Simulation summary

When positive charge carriers (holes) in BaPdO3 (P63mc, #186) is calculated with HSE06 + spin-orbit coupling, the highest power factor over relaxation time (300 K) is 20 ×10¹⁰ W/(m K² s), the highest power factor over relaxation time (600 K) is 31 ×10¹⁰ W/(m K² s) and the highest power factor over relaxation time (900 K) is 37 ×10¹⁰ W/(m K² s). When electrons in Zn(OH)F (Pnma) is calculated with r2SCAN + spin-orbit coupling, the highest power factor over relaxation time (300 K) is 2.7 ×10¹⁰ W/(m K² s), the highest power factor over relaxation time (600 K) is 7.5 ×10¹⁰ W/(m K² s) and the highest power factor over relaxation time (900 K) is 14 ×10¹⁰ W/(m K² s). When n-type conduction in AgHg2AlS4 (I-42m, #121) is calculated with HSE06 + spin-orbit coupling, the highest power factor over relaxation time (300 K) is 1.6 ×10¹⁰ W/(m K² s), the highest power factor over relaxation time (600 K) is 4.5 ×10¹⁰ W/(m K² s) and the highest power factor over relaxation time (900 K) is 8.0 ×10¹⁰ W/(m K² s). We ran r2SCAN + spin-orbit coupling on n-type conduction in BaInAsO (Pmc21, #26) (remark: The undoped crystal's own electrons and holes change the coefficient by 10 μV/K or more up to 10¹⁸ per cm³ at 900 K, and the second set's often at heavier doping and lower temperature too. Those values hang on the gap, and on giving electrons and holes the same relaxation time. r2SCAN usually makes a gap too narrow. HSE06 gives these bands a gap of 1.08 eV) and found that its highest power factor over relaxation time (with a coefficient of at least 100 microvolt per K, 900 K) is 17 ×10¹⁰ W/(m K² s). We ran HSE06 on n-type conduction in barium pentatitanate (P21/c, #14) and found that its highest power factor over relaxation time (300 K) is 5.4 ×10¹⁰ W/(m K² s), its highest power factor over relaxation time (600 K) is 8.7 ×10¹⁰ W/(m K² s) and its highest power factor over relaxation time (900 K) is 9.6 ×10¹⁰ W/(m K² s). We ran r2SCAN + spin-orbit coupling on positive charge carriers (holes) in KInBr3 (P-3, #147) and found that its highest power factor over relaxation time (300 K) is 4.9 ×10¹⁰ W/(m K² s), its highest power factor over relaxation time (600 K) is 6.5 ×10¹⁰ W/(m K² s) and its highest power factor over relaxation time (900 K) is 5.8 ×10¹⁰ W/(m K² s). We ran r2SCAN + spin-orbit coupling on n-type conduction in Ba3Rh(CN)3 (P63/m, #176) (remark: The undoped crystal's own electrons and holes change the coefficient by 10 μV/K or more up to 10¹⁸ per cm³ at 600 K and up to 10¹⁹ at 900 K, and the second set's often at heavier doping and lower temperature too. Those values hang on the gap, and on giving electrons and holes the same relaxation time. r2SCAN usually makes a gap too narrow. HSE06 gives these bands a gap of 0.97 eV) and found that its highest power factor over relaxation time (300 K) is 4.0 ×10¹⁰ W/(m K² s), its highest power factor over relaxation time (600 K) is 11 ×10¹⁰ W/(m K² s) and its highest power factor over relaxation time (900 K) is 18 ×10¹⁰ W/(m K² s). We ran r2SCAN + spin-orbit coupling on positive charge carriers (holes) in BiZnInS4 (Imma, #74) (remark: The undoped crystal's own electrons and holes change the coefficient by 10 μV/K or more up to 10¹⁹ per cm³ at 900 K, and the second set's often at heavier doping and lower temperature too. Those values hang on the gap, and on giving electrons and holes the same relaxation time. r2SCAN usually makes a gap too narrow. HSE06 gives these bands a gap of 1.20 eV) and found that its highest power factor over relaxation time (300 K) is 27 ×10¹⁰ W/(m K² s), its highest power factor over relaxation time (600 K) is 50 ×10¹⁰ W/(m K² s) and its highest power factor over relaxation time (900 K) is 65 ×10¹⁰ W/(m K² s). We ran r2SCAN + spin-orbit coupling on positive charge carriers (holes) in olivine-type LiScGeO4 and found that its highest power factor over relaxation time (300 K) is 16 ×10¹⁰ W/(m K² s), its highest power factor over relaxation time (600 K) is 29 ×10¹⁰ W/(m K² s) and its highest power factor over relaxation time (900 K) is 34 ×10¹⁰ W/(m K² s). When electrons in SrAgScTe3 (P21/m) is calculated with r2SCAN + spin-orbit coupling (remark: The undoped crystal's own electrons and holes change the coefficient by 10 μV/K or more up to 10¹⁸ per cm³ at 600 K and up to 10¹⁹ at 900 K, and the second set's often at heavier doping and lower temperature too. Those values hang on the gap, and on giving electrons and holes the same relaxation time. r2SCAN usually makes a gap too narrow. HSE06 gives these bands a gap of 0.81 eV), the highest power factor over relaxation time (300 K) is 4.7 ×10¹⁰ W/(m K² s), the highest power factor over relaxation time (600 K) is 10 ×10¹⁰ W/(m K² s) and the highest power factor over relaxation time (900 K) is 16 ×10¹⁰ W/(m K² s). When holes in Ag2ZnSiTe4 (I-4) is calculated with r2SCAN + spin-orbit coupling (remark: The undoped crystal's own electrons and holes change the coefficient by 10 μV/K or more up to 10¹⁸ per cm³ at 900 K, and the second set's often at heavier doping and lower temperature too. Those values hang on the gap, and on giving electrons and holes the same relaxation time. r2SCAN usually makes a gap too narrow. HSE06 gives these bands a gap of 1.38 eV), the highest power factor over relaxation time (300 K) is 6.1 ×10¹⁰ W/(m K² s), the highest power factor over relaxation time (600 K) is 21 ×10¹⁰ W/(m K² s) and the highest power factor over relaxation time (900 K) is 36 ×10¹⁰ W/(m K² s). We ran HSE06 on positive charge carriers (holes) in HoAuGe (P63mc, #186) and found that its highest power factor over relaxation time (300 K) is 1.1 ×10¹⁰ W/(m K² s), its highest power factor over relaxation time (600 K) is 4.9 ×10¹⁰ W/(m K² s) and its highest power factor over relaxation time (900 K) is 11 ×10¹⁰ W/(m K² s). When positive charge carriers (holes) in Sr4PtTi3O12 (P4/m, #83) is calculated with r2SCAN + spin-orbit coupling (remark: The undoped crystal's own electrons and holes change the coefficient by 10 μV/K or more up to 10¹⁸ per cm³ at 900 K, and the second set's often at heavier doping and lower temperature too. Those values hang on the gap, and on giving electrons and holes the same relaxation time. r2SCAN usually makes a gap too narrow. HSE06 gives these bands a gap of 2.66 eV), the highest power factor over relaxation time (300 K) is 7.9 ×10¹⁰ W/(m K² s), the highest power factor over relaxation time (600 K) is 12 ×10¹⁰ W/(m K² s) and the highest power factor over relaxation time (900 K) is 13 ×10¹⁰ W/(m K² s). We ran r2SCAN + spin-orbit coupling on electrons in SrGa2Se4 (Cccm) and found that its highest power factor over relaxation time (300 K) is 3.9 ×10¹⁰ W/(m K² s), its highest power factor over relaxation time (600 K) is 12 ×10¹⁰ W/(m K² s) and its highest power factor over relaxation time (900 K) is 23 ×10¹⁰ W/(m K² s). We ran HSE06 + spin-orbit coupling on n-type conduction in LiGaRh4O8 (F-43m, #216) and found that its highest power factor over relaxation time (300 K) is 9.2 ×10¹⁰ W/(m K² s), its highest power factor over relaxation time (600 K) is 25 ×10¹⁰ W/(m K² s) and its highest power factor over relaxation time (900 K) is 42 ×10¹⁰ W/(m K² s). When positive charge carriers (holes) in lithium hafnate (C2/c, #15) is calculated with r2SCAN + spin-orbit coupling, the highest power factor over relaxation time (300 K) is 16 ×10¹⁰ W/(m K² s), the highest power factor over relaxation time (600 K) is 36 ×10¹⁰ W/(m K² s) and the highest power factor over relaxation time (900 K) is 45 ×10¹⁰ W/(m K² s). We ran HSE06 + spin-orbit coupling on electrons in NaPF6 (Fm-3m) and found that its highest power factor over relaxation time (300 K) is 3.3 ×10¹⁰ W/(m K² s), its highest power factor over relaxation time (600 K) is 9.4 ×10¹⁰ W/(m K² s) and its highest power factor over relaxation time (900 K) is 17 ×10¹⁰ W/(m K² s). We ran HSE06 + spin-orbit coupling on positive charge carriers (holes) in ZnGaAsS (R3m, #160) and found that its highest power factor over relaxation time (300 K) is 5.5 ×10¹⁰ W/(m K² s), its highest power factor over relaxation time (600 K) is 19 ×10¹⁰ W/(m K² s) and its highest power factor over relaxation time (900 K) is 35 ×10¹⁰ W/(m K² s). We ran HSE06 + spin-orbit coupling on positive charge carriers (holes) in BaPt2S3 (P41212, #92) and found that its highest power factor over relaxation time (with a coefficient of at least 100 microvolt per K, 300 K) is 5.1 ×10¹⁰ W/(m K² s). When positive charge carriers (holes) in TeSe2 (C2, #5) is calculated with HSE06 + spin-orbit coupling, the highest power factor over relaxation time (with a coefficient of at least 100 microvolt per K, 300 K) is 29 ×10¹⁰ W/(m K² s). We ran r2SCAN + spin-orbit coupling on positive charge carriers (holes) in ZnBeTe2 (I-42d, #122) and found that its highest power factor over relaxation time (300 K) is 5.7 ×10¹⁰ W/(m K² s), its highest power factor over relaxation time (600 K) is 16 ×10¹⁰ W/(m K² s) and its highest power factor over relaxation time (900 K) is 32 ×10¹⁰ W/(m K² s). We ran r2SCAN + spin-orbit coupling on electrons in Cd2ZnTe3 (Cc) and found that its highest power factor over relaxation time (with a coefficient of at least 100 microvolt per K, 900 K) is 5.9 ×10¹⁰ W/(m K² s). When n-type conduction in InTa(PO4)2 (C2/m, #12) is calculated with r2SCAN + spin-orbit coupling, the highest power factor over relaxation time (300 K) is 11 ×10¹⁰ W/(m K² s), the highest power factor over relaxation time (600 K) is 20 ×10¹⁰ W/(m K² s) and the highest power factor over relaxation time (900 K) is 23 ×10¹⁰ W/(m K² s). We ran HSE06 + spin-orbit coupling on n-type conduction in KYHP3O10 (P-1, #2) and found that its highest power factor over relaxation time (300 K) is 3.0 ×10¹⁰ W/(m K² s), its highest power factor over relaxation time (600 K) is 8.3 ×10¹⁰ W/(m K² s) and its highest power factor over relaxation time (900 K) is 15 ×10¹⁰ W/(m K² s).